| Compound | Space group | System | Functional | Remark | Result |
|---|---|---|---|---|---|
| Cu3 Nd3 Sb4 | I-43d, cubic | - | r2SCAN+rVV10 | - | elastic shear modulus 56 GPa; E-modulus 137 GPa |
| Co1 Fe3 | P4/mmm, tetragonal | double counting: fixed, kelvin: 600 | r2SCAN+DMFT at 600 K with a fixed double counting | - | S²σ (paramagnetic, DMFT, T = 600 K) 0.0 μW/(cm K²) |
| Y2Te | I4/mmm | - | r2SCAN+rVV10 | - | heat of formation -1.00 eV atom⁻¹ |
| B2 Co5 Hf2 Mn1 | P4/mbm, tetragonal | - | r2SCAN | the magnetic order is undecided | max. atomic moment 3.50 Bohr magnetons; magnetization 0.56 T; absolute value of the spin polarization at EF 56 %; energy by which FM order is favored over the best competing order 3 meV per magnetic atom |
| Cl2 Hf1 S2 | C2/m, monoclinic | - | r2SCAN+D4 | - | volume 23.4 Å³ per atom |
| C3 Li2 Nb5 | R-3m, rhombohedral | - | Meep, on r2SCAN+rVV10 | - | WGP extinction ratio at 193 nm 23.0 dB; WGP transmittance at 193 nm 28 % |
| Dy2Cr2Fe12Al3 | R-3m | - | r2SCAN | 4f moments left out | max. atomic moment 2.61 Bohr magnetons; magnetization 1.17 T; absolute value of the spin polarization at EF 33 %; energy by which FM order is favored over the best competing order 126 meV per magnetic atom |
| Ge1 O6 V2 | P-1, triclinic | - | r2SCAN+U | without scattering by spins | r2SCAN+U phonon thermal conductivity in the a direction at 300 K from Boltzmann transport theory 22.29 W/m·K; lattice thermal conductivity along the b axis at 300 K (BTE, r2SCAN+U) 9.05 W/m·K; c-axis lattice thermal conductivity at 300 K from the Boltzmann transport equation with r2SCAN+U 10.79 W/m·K; largest eigenvalue of κ_lat (r2SCAN+U, phonon BTE, T = 300 K) 22.79 W/m·K; average κL at 300 K without isotope scattering (r2SCAN+U, phonon BTE) 14.02 W/m·K |
| Ga2 Si1 Te1 | P-4m2, tetragonal | carriers: electrons | PBEsol, with HSE06's band energies | - | mobility of electrons along the most favourable axis, calculated with full matrix elements 690 cm² V⁻¹ s⁻¹; ab-plane electron mobility μe for tetragonal, trigonal or hexagonal symmetry 440 cm² V⁻¹ s⁻¹; mobility of electrons along the unique axis c of a uniaxial crystal 690 cm² V⁻¹ s⁻¹; electron weighted mobility μw (mobility × DOS mass^(3/2)) 97 cm² V⁻¹ s⁻¹; electron transport relaxation time τe 99 fs; abs(S) at ne = 10¹⁸ cm⁻³ (same model) 320 μV K⁻¹ |
| ordered TiTe1.5S1.5 | Pm, monoclinic | - | r2SCAN+rVV10 | - | volume 23.2 Å³ per atom |
| F6 Li1 Mn1 V1 | P321, trigonal | - | r2SCAN+U | the magnetic order is undecided | net magnetization 0.33 Bohr magnetons per atom |
| Au2 Ca1 O4 | I4_1/a, tetragonal | - | r2SCAN | - | bulk modulus B 114 GPa |
| Sb1 Te4 Y5 | I4/mmm, tetragonal | - | r2SCAN+rVV10 | - | density 6.13 g/cm^3; E_compound − E_competing phases 22 meV per atom; cohesive energy Ec 4.99 eV atom⁻¹; D(EF) 0.45 per eV per atom |
| Cu2 Si2 Y1 | I4/mmm, tetragonal | - | r2SCAN | - | bulk modulus B 125 GPa |
| potassium dititanate(110) slab | C2/m, monoclinic | - | r2SCAN | - | γ_surf 0.58 J/m² |
| TiW7 | Im-3m | - | r2SCAN | - | bulk modulus B 294 GPa |
| Zn5SeS4 | I-4m2 | - | Boltzmann equation in r2SCAN | - | relative coherence contribution to the lattice thermal conductivity at 300 K (BTE, r2SCAN) 1.06 %; κL,max/κL,min at 300 K (r2SCAN, BTE) 1.33; worst-direction phonon thermal conductivity kph at 300 K (Boltzmann transport, r2SCAN) 14.87 W/m·K; mean ratio of phonon line width to phonon frequency at 300 K (DFT-BTE, r2SCAN) 1.63 %; mean phonon thermal conductivity at 300 K calculated with the r2SCAN functional 18.1 W/m·K |
| Al5 P3 Se3 | Pmm2, orthorhombic | - | HSE06 | - | heat of formation -0.85 eV atom⁻¹ |
| Ba3 S7 Sb2(010) slab | C2/c, monoclinic | - | r2SCAN+rVV10 | - | γ_surf 0.40 J/m² |
| Cd1 Cu2 S1 Se3 Si1 | Cm, monoclinic | - | r2SCAN | - | optical dielectric constant 7.99; min ω_opt(Γ) 50 cm^-1; frequency of the highest optical mode at the Γ point (LO–TO splitting included) 482 cm^-1; Pekar factor 1/ε∞ − 1/ε_0 0.0321 |
| B2 Cu2 O6 Zn1 | P2_1/c, monoclinic | - | r2SCAN+U | - | density 4.67 g/cm^3; E_compound − E_competing phases 42 meV per atom |
| Cu1 Ga1 Mg2 Te4 | I-42m, tetragonal | - | HSE06 | - | theoretical bandgap energy 1.88 eV |
| MnGa2S4 | I-4 | - | harmonic phonons (r2SCAN, with PBEsol+U's Born charges) | - | frequency of the lowest-lying optic mode at the Brillouin-zone centre (r²SCAN, imaginary taken as negative) 106 cm^-1; r2SCAN frequency of the highest-lying Γ phonon before the LO-TO correction 357 cm^-1; minimum r2SCAN phonon frequency at cell-doubling zone-boundary points (negative if imaginary) 53 cm^-1; softest unstable phonon frequency calculated with the r2SCAN functional (negative, or 0 if there is none) 0 cm^-1; maximum phonon energy ħω_max (r²SCAN) 381 cm^-1; ⟨ωph⟩ (r2SCAN) 223 cm^-1 |
| B1 K1 Mg1 O3 | P2_13, cubic | - | r2SCAN | - | heat of formation -2.63 eV atom⁻¹ |